At the r²SCAN+rVV10 with HSE06 band edges level, F-43m CdTe(100) on Fm-3m BaSe(100) shows a valence band discontinuity ΔEv (positive if higher in CdTe) of 0.856 eV and a conduction band discontinuity ΔEc (positive if higher in CdTe) of -0.520 eV.
At the r²SCAN+rVV10 with HSE06 band edges level, the Sr2Ta2O7(010)/AlAs(110) heterojunction shows a valence band discontinuity ΔEv (positive if higher in Sr2Ta2O7) of -3.86 eV and a conduction band discontinuity ΔEc (positive if higher in Sr2Ta2O7) of -1.48 eV.
According to r²SCAN+rVV10 with HSE06 band edges, Imma Zn2SnO4(010) [spinel (110)] on F-43m ScNiSb(110) has a valence band discontinuity ΔEv (positive if higher in Zn2SnO4) of -2.98 eV and a conduction band discontinuity ΔEc (positive if higher in Zn2SnO4) of -0.522 eV.
At the r²SCAN+rVV10 with HSE06 band edges level, the ThCl4(101)/AlTaO4(001) heterojunction shows a valence band discontinuity ΔEv (positive if higher in ThCl4) of 1.15 eV and a conduction band discontinuity ΔEc (positive if higher in ThCl4) of 1.24 eV.
At the r²SCAN+rVV10 with HSE06 band edges level, F-43m AlAs(110) on R-3m RbHoSe2(11-20), fit 3 (remark: 4f levels left out) shows a valence band discontinuity ΔEv (positive if higher in AlAs) of 0.650 eV and a conduction band discontinuity ΔEc (positive if higher in AlAs) of 0.0660 eV.
At the r²SCAN+rVV10 with HSE06 band edges level, the CaF2(110)/Bi2Sn2O7(110) heterojunction shows a valence band discontinuity ΔEv (positive if higher in CaF2) of -2.44 eV and a conduction band discontinuity ΔEc (positive if higher in CaF2) of 3.54 eV.
At the r²SCAN+rVV10 with HSE06 band edges level, the CdCl2(0001)/GaAs(111)A heterojunction, lattice match 2 shows a valence band discontinuity ΔEv (positive if higher in CdCl2) of -4.26 eV and a conduction band discontinuity ΔEc (positive if higher in CdCl2) of -0.707 eV.
According to r²SCAN+rVV10 with HSE06 band edges, the Na2S(111)/PbI2(0001) [4H polytype] heterojunction has a valence band discontinuity ΔEv (positive if higher in Na2S) of 1.56 eV and a conduction band discontinuity ΔEc (positive if higher in Na2S) of 2.94 eV.
According to r²SCAN+rVV10 with HSE06 band edges, R-3m GeSb2Te4(0001) on I41/amd YVO4(100) has a valence band discontinuity ΔEv (positive if higher in GeSb2Te4) of 3.92 eV and a conduction band discontinuity ΔEc (positive if higher in GeSb2Te4) of -0.302 eV.
At the r²SCAN+rVV10 with HSE06 band edges level, I4/mmm Sr4As2O(001) on Fm-3m CdO(100) shows a valence band discontinuity ΔEv (positive if higher in Sr4As2O) of 1.66 eV and a conduction band discontinuity ΔEc (positive if higher in Sr4As2O) of 2.53 eV.
At the r²SCAN+rVV10 with HSE06 band edges level, the Ca2SiO4(010)/BaTiSi3O9(11-20) heterojunction shows a valence band discontinuity ΔEv (positive if higher in Ca2SiO4) of 0.662 eV and a conduction band discontinuity ΔEc (positive if higher in Ca2SiO4) of 1.52 eV.
According to r²SCAN+rVV10 with HSE06 band edges, the YCuS2(001)/hexagonal Si3N4(0001) heterojunction has a valence band discontinuity ΔEv (positive if higher in YCuS2) of -0.814 eV and a conduction band discontinuity ΔEc (positive if higher in YCuS2) of -3.95 eV.